TiMnCoSn (space group F-43m) / r2SCAN / phonon cutoff frequency: 245 1/cm / phonon band centre: 158 1/cm / Debye temperature from the mean phonon frequency: 303 K / largest gap in the phonon spectrum: 11 1/cm / zero-point vibrational energy (ZPVE): 29.4 meV atom⁻¹ / c<sub>V</sub>(298 K): 0.337 kJ/(kg K)
monoclinic O<sub>7</sub>Si<sub>2</sub>SrZr (space group P2<sub>1</sub>/c, no. 14) / r2SCAN / phonon cutoff frequency: 1118 1/cm / maximum longitudinal phonon frequency at the Gamma point: 1118 1/cm / phonon band centre: 450 1/cm / Debye temperature from the mean phonon frequency: 862 K / largest gap in the phonon spectrum: 141 1/cm / zero-point vibrational energy (ZPVE): 83.6 meV atom⁻¹
trigonal B<sub>2</sub>F<sub>2</sub>O<sub>3</sub>Pb (space group P31m, no. 157) / r2SCAN / phonon cutoff frequency: 1160 1/cm / maximum longitudinal phonon frequency at the Gamma point: 1143 1/cm / phonon band centre: 527 1/cm / Debye temperature from the mean phonon frequency: 1012 K / largest gap in the phonon spectrum: 77 1/cm / zero-point vibrational energy (ZPVE): 98.1 meV atom⁻¹
demicheleite-(Br) (bismuth sulfide bromide) (space group Pnma, no. 62) / r²SCAN+rVV10 / phonon cutoff frequency: 304 1/cm / maximum longitudinal phonon frequency at the Gamma point: 304 1/cm / phonon band centre: 137 1/cm / Debye temperature from the mean phonon frequency: 262 K / largest gap in the phonon spectrum: 64 1/cm / zero-point vibrational energy (ZPVE): 25.4 meV atom⁻¹
rhombohedral CuScTe<sub>2</sub> (space group R3m, no. 160) / r²SCAN+rVV10 (remark: may be too low, without LO-TO splitting) / phonon cutoff frequency: 279 1/cm
triclinic Mg<sub>4</sub>N<sub>4</sub>Ti (space group P-1, no. 2) / r2SCAN / phonon cutoff frequency: 823 1/cm / maximum longitudinal phonon frequency at the Gamma point: 823 1/cm / phonon band centre: 401 1/cm / Debye temperature from the mean phonon frequency: 770 K / largest gap in the phonon spectrum: 0 1/cm / zero-point vibrational energy (ZPVE): 74.7 meV atom⁻¹
rhombohedral B<sub>2</sub>InO<sub>6</sub>Sc (space group R-3, no. 148) / r2SCAN / phonon cutoff frequency: 1386 1/cm / maximum longitudinal phonon frequency at the Gamma point: 1386 1/cm / phonon band centre: 531 1/cm / Debye temperature from the mean phonon frequency: 1018 K / largest gap in the phonon spectrum: 281 1/cm / zero-point vibrational energy (ZPVE): 98.7 meV atom⁻¹
monoclinic BrCuSe<sub>2</sub> (space group P2<sub>1</sub>/c, no. 14) / r²SCAN+rVV10 / phonon cutoff frequency: 278 1/cm / phonon band centre: 133 1/cm / Debye temperature from the mean phonon frequency: 255 K / largest gap in the phonon spectrum: 46 1/cm / zero-point vibrational energy (ZPVE): 24.7 meV atom⁻¹ / c<sub>V</sub>(298 K): 0.317 kJ/(kg K)
triclinic CaCrO<sub>7</sub>P<sub>2</sub> (space group P-1, no. 2) / r²SCAN+U / phonon cutoff frequency: 1232 1/cm / maximum longitudinal phonon frequency at the Gamma point: 1232 1/cm / phonon band centre: 486 1/cm / Debye temperature from the mean phonon frequency: 932 K / largest gap in the phonon spectrum: 186 1/cm / zero-point vibrational energy (ZPVE): 90.4 meV atom⁻¹
monoclinic Al<sub>2</sub>La<sub>4</sub>O<sub>9</sub> (space group P2<sub>1</sub>/c, no. 14) / r2SCAN / phonon cutoff frequency: 888 1/cm / maximum longitudinal phonon frequency at the Gamma point: 888 1/cm / phonon band centre: 339 1/cm / Debye temperature from the mean phonon frequency: 650 K / largest gap in the phonon spectrum: 111 1/cm / zero-point vibrational energy (ZPVE): 63.0 meV atom⁻¹
trigonal F<sub>2</sub>O<sub>6</sub>PtS<sub>2</sub> (space group P-3, no. 147) / r²SCAN+rVV10 / phonon cutoff frequency: 1299 1/cm / maximum longitudinal phonon frequency at the Gamma point: 1299 1/cm / phonon band centre: 473 1/cm / Debye temperature from the mean phonon frequency: 907 K / largest gap in the phonon spectrum: 199 1/cm / zero-point vibrational energy (ZPVE): 87.9 meV atom⁻¹
orthorhombic BaMoO<sub>3</sub> (space group C222<sub>1</sub>, no. 20) / r²SCAN+U / phonon cutoff frequency: 728 1/cm / maximum longitudinal phonon frequency at the Gamma point: 717 1/cm / phonon band centre: 296 1/cm / Debye temperature from the mean phonon frequency: 568 K / largest gap in the phonon spectrum: 0 1/cm / zero-point vibrational energy (ZPVE): 55.1 meV atom⁻¹